First-principles data

At the LAK ΔSCF on r2SCAN geometries level, an In atom (with a share of the trapped electrons; neighbours O at 2.16, 2.25, 2.30 and 2.39 Å; nearest metal In at 3.04 Å; 5.12 Å from the defect) at an O vacancy holding one H (charge -1; as H on metal; the missing O was bonded to 1 In, 1 Ga and 1 Zn; nearest metals Ga at 1.8 Å, Zn at 2.1 Å, In at 2.3 Å, Zn at 2.9 Å and Zn at 3.2 Å) in amorphous InGaZnO4 of low density (5.24 g/cm³) (remark: not checked against measurements; a learned potential made the glass; it may ionize in a larger cell; metals trap two of the electrons, and in HSE06 such forms are almost never as stable as charge +1; without the cell's charged background, about 0.2 eV higher per unit of positive charge) shows a XPS chemical shift ΔE_b of the In 3d level relative to its mean in the defect-free film of -0.80 eV.